Simulation summary

crystal; space group; system; method; result
V₂As₂O₇; I4₁md, no. 109; -; r2SCAN+U; atomic volume 15 Å³ per atom
AuSe₃; P-1, no. 2; -; optB86b-vdW; "theoretical density 7.89 g/cc; formation energy ΔE_cp relative to the most competing phases 25 meV/atom; density of states at the Fermi level 0.22 per eV per atom"
Mg2BeF6; Pnma; -; r2SCAN+U; net magnetization 0.0 Bohr magnetons per atom
MoFe₂Ru₃; R-3m, no. 166; -; DFT (r2SCAN); "theoretical density 10.47 g/cc; formation energy ΔE_cp relative to the most competing phases 100 meV/atom; crystal binding energy relative to isolated atoms 5.58 eV/atom; density of states at the Fermi level 0.64 per eV per atom"
YCo(BO₃)₂; P2/c, no. 13; -; r2SCAN+U; net magnetization 0.0 Bohr magnetons per atom
MnVBO4; Pnma; -; r2SCAN+U; "maximum local moment m_max 4.17 μB; J_s 0.00 T; energetic preference for ferromagnetism over the lowest-lying alternative ordering -24 meV per magnetic atom"
Ba₃RuNb₄O₁₄F; P4bm, no. 100; -; DFT (r2SCAN); heat of formation -2.9 eV/atom
ordered K₀.₅Na₀.₅TiTe₂; P-3m1, no. 164; double counting: fixed, bands: r2scan, kelvin: 600; r2SCAN+DMFT at 600 K with a fixed double counting; share of the density of states projected onto magnetic ions at the poorer gap edge in dynamical mean-field theory (0 if there is no gap or a wide band sets it) 0.00 %
PbCu2O4; P42/mmc; -; DFT (r2SCAN); atomic volume 15 Å³ per atom
Mo₃Fe; Pm-3n, no. 223; -; DFT-PBEsol; net magnetization 0.5 Bohr magnetons per atom
Zn₂Ti₂O₅; C2/m, no. 12; -; r2SCAN+U; heat of formation -2.5 eV/atom
Y₂Mn₂O₅; Pnma, no. 62; -; hybrid DFT (HSE06); heat of formation -2.9 eV/atom